Calculated properties

Within DFT-r2SCAN, ordered AgBr$_{0.5}$Cl$_{1.5}$ in #166 is found to have a r2SCAN-calculated ε$_{inf}$ of 4.87. Within DFT-PBE, EuTe$_{2}$ in #140 is found to have an average volume per atom of 32.8 Å³/atom. Within DFT-r2SCAN, Mg2MnN3 in Cmc21 is found to have a volumetric mass density of 3.45 g/cm3, an energy above the convex hull of competing phases of 107 meV per atom and an atomisation energy per atom of 4.22 eV per atom. HgMnS$_{2}$ in #122 was studied in r2SCAN+rVV10 fit to orders, Monte Carlo, where its Néel point from a spin-model fit to magnetic orders equals 238 K. Ba$_{2}$PI in #166 was studied in DFT-HSE06, where its calculated smallest valence-to-conduction band separation at the same k-point equals 2.01 eV, its volumetric mass density equals 4.41 g/cm3 and its energy above the convex hull of competing phases equals -88 meV per atom. Experimentally, Ba2PI (R-3m) has a density of 4.48 g/cm³ (anti-α-NaFeO2 type). Within DFT-r2SCAN, SrP$_{2}$N$_{4}$ in #5 is found to have an average volume per atom of 12.3 Å³/atom. CsLuF$_{4}$ in #194 was studied in DFT-HSE06, where its ΔE$_{f}$ equals -3.74 eV per atom. Within DFT-PBEsol, Cs$_{2}$CoF$_{6}$ in #225 is found to have a frontier d-band width W of 2.30 eV, a maximum hopping amplitude t$_{max}$ of the frontier d bands of 0.018 eV and an energy spread of the frontier d-orbital levels of 2.13 eV. Li$_{6}$AlSb$_{3}$ in #44 was studied in r2SCAN+rVV10, where its magnetization M equals 0.00 μB per atom. Within DFT-HSE06, KHBPO5 in P1 is found to have a calculated electronic band gap of 8.17 eV. Within r2SCAN+U, Na$_{3}$FeOCl$_{4}$ in #11 is found to have a volumetric mass density of 2.33 g/cm3 and an energy above the convex hull of competing phases of 64 meV per atom. LiZrPtTl in #216 was studied in r2SCAN+rVV10, where its magnetization M equals 0.00 μB per atom. Within PBEsol, Reuss's bound at 300 K, Ca$_{3}$Zn$_{5}$Ge in #44 is found to have a bulk modulus in the Reuss approximation at 300 K calculated with the PBEsol functional of 49 GPa. Within r2SCAN+U, MnCrO$_{4}$ in #1 is found to have a calculated electronic band gap of 0.27 eV. Nb$_{5}$Al$_{4}$C$_{8}$ in #166 was studied in DFT-r2SCAN, where its modulus of rigidity equals 164 GPa and its E equals 402 GPa. Within DFT-r2SCAN, BaP$_{3}$ in #12 is found to have a volumetric mass density of 3.82 g/cm3 and an atomisation energy per atom of 3.89 eV per atom. Within DFT-HSE06, NaYMn$_{2}$O$_{6}$ in #155 is found to have a calculated smallest valence-to-conduction band separation at the same k-point of 2.61 eV. Within DFT-PBE, TiMoN$_{2}$ in #166 is found to have a calculated electronic band gap of 0.00 eV. Within DFT-PBE, Bi$_{3}$IrBr$_{2}$ in #63 is found to have a magnetization M of 0.00 μB per atom. Within r2SCAN+rVV10, Eu$_{2}$IBrF$_{2}$ in #51 is found to have a modulus of rigidity of 16 GPa and an E of 40 GPa. MgBe$_{2}$H$_{6}$ in #5 was studied in DFT-HSE06, where its calculated electronic band gap equals 6.28 eV. RbTiF4 in Cmcm, no. 63 was studied in DFT-r2SCAN, where its volumetric mass density equals 3.42 g/cm3 and its atomisation energy per atom equals 5.00 eV per atom. Within DFT-r2SCAN, YOBr in #129 is found to have a modulus of rigidity of 23 GPa and an E of 55 GPa. La$_{7}$Sb$_{3}$As$_{6}$ in #225 was studied in DFT-r2SCAN, where its B$_{0}$ equals 64 GPa. Within DFT-r2SCAN, MnCr$_{2}$N$_{2}$ in #139 is found to have a largest site-resolved magnetic moment of 3.15 μB, a magnetic polarization J of 0.00 T and a modulus of the electron spin polarization P(E$_{F}$) of 0.0 %. Within DFT-r2SCAN, Cs2UTiSe6 in P-3m1 (remark: the magnetic order is undecided) is found to have a largest site-resolved magnetic moment of 0.18 μB, a magnetic polarization J of 0.00 T, a modulus of the electron spin polarization P(E$_{F}$) of 65 % and an energy gain of the FM state over the most stable alternative spin configuration of 1 meV per magnetic atom. Within DFT-HSE06, SrCdHf$_{2}$S$_{6}$ in #162 is found to have a calculated smallest valence-to-conduction band separation at the same k-point of 2.66 eV. V$_{2}$BO$_{4}$ in #216 was studied in DFT-PBE, where its magnetization M equals 0.14 μB per atom. Mn$_{2}$C$_{6}$SbBr in #156 was studied in r2SCAN+rVV10, where its largest site-resolved magnetic moment equals 4.12 μB, its magnetic polarization J equals 0.00 T, its modulus of the electron spin polarization P(E$_{F}$) equals 68 % and its energy gain of the FM state over the most stable alternative spin configuration equals -197 meV per magnetic atom. Within DFT-HSE06, Ag2PdI6 in P-31m, no. 162 is found to have a calculated electronic band gap of 0.60 eV. Within r2SCAN+rVV10, GaTaO$_{4}$ in #4 is found to have a ΔE$_{f}$ of -2.68 eV per atom. Ba2Fe2OTe2F2 in I4/mmm was studied in DFT-r2SCAN, where its ΔE$_{f}$ equals -2.13 eV per atom.